DFT results

[r2SCAN-D4//ωB97X-D3(BJ)] the gas-phase dissociation BCl(NH2) → BCl + NH2 (remark: not checked against measurements): bond strength (BDE, 0 K) = 4.32 eV
[r2SCAN with HSE06 band edges] zinc-blende CdS in No. 216, Cd-site Ta (Ta_Cd) (remark: an unsure finite-size correction): zero-phonon line for hole capture in charge state +2 = 1.10 eV, Franck–Condon relaxation energy on hole trapping by the +2 charge state = 0.41 eV, mean phonon energy Eph for capture of a hole by the +2 charge state = 36 meV, lower limit of the Huang-Rhys parameter for hole capture at q = +2 = 11.4, crossing-point barrier for nonradiative multiphonon hole capture by the center in charge state +2 = 0.29 eV, photoluminescence linewidth at 300 K for recombination of a valence-band hole with the defect in charge state +2 = 0.37 eV
[PBEsol on HSE06 geometries] alpha-quartz SiO2, O interstitial (O_i), charge +1, spin 1/2, about C1 symmetry, nucleus: O with 1 O at 1.31 Å and 1 Si at 1.77 Å, part of the defect, 1.31 Å from the atom with the most spin: isotropic ¹⁷O HFCC = -19.2 MHz, uniaxial hyperfine constant b of the oxygen-17 nucleus (A∥ = a + 2b) = -74.8 MHz, eQV_zz/h at the ¹⁷O nucleus = -13.3 MHz, N↑ − N↓ in the atom's Voronoi cell = 0.425 electrons
[HSE06] diamond cubic Si in Fd-3m, C on Si's site next to a vacancy of Si, charge -1, spin 1/2, about Cs symmetry, nucleus: Si with 3 Si at 2.33 to 2.34 Å, with the most spin (remark: the isotropic part lacks core polarization): isotropic hyperfine interaction with the ²⁹Si nucleus = -300 MHz, b(²⁹Si) (A∥ = a + 2b) = -57.6 MHz
[r2SCAN on rescaled RPBE geometries] Co in Fm-3m, B trapped at a vacancy, ferromagnetic, vacancies in equilibrium, under 1 bar each of B2H6 and H2, if no compound forms (remark: not checked against measurements; this functional tends to overestimate metals' moments; beyond the dilute limit, so only a formal value): log₁₀ solubility of B (B/host atomic ratio) at 800 °C = 1.0
[HSE06 (relaxed in HSE06)] F_O defect in a-In-Ga-Zn-O with a cation ratio of In:Ga:Zn = 1:4:1, at an O site with original bond lengths of 1.85, 1.90 and 2.13 Å (Ga–O) and 2.20 Å (Zn–O) (remark: a learned potential made the glass; not checked against measurements; one site in one model): ΔE for filling V_O with ½F2 (q = 0 → +1, EF = E_CBM, negative if favorable) = -4.21 eV, ΔE for filling V_O with ½F2 (q = +2 → +1, EF = E_CBM, negative if favorable) = -4.43 eV
[PBE0-D3(BJ)] gas-phase reaction Si(OEt)4 + NH3 → Si(NH2)(OEt)3 + EtOH: absolute wavenumber of the transition state's imaginary normal mode = 1100 cm^-1, dTS(N-H), breaking bond = 1.260 Å, dTS(Si-O), breaking bond = 1.972 Å, forming O-H bond length in the transition state = 1.212 Å, forming Si-N bond length in the transition state = 1.866 Å
[RPBE ΔSCF on r2SCAN+rVV10 geometries] gaseous N,N-dimethylpropylamine (NMe2Pr), C atom (bonded to 3 H and N; one of 2 alike), free molecule: C 1s BE (vs. E_vac, one-point calibration to experiment) = 291.07 eV, ΔBE(C 1s) vs. gas-phase CH4 (reference C bonded to 4 H) = 0.23 eV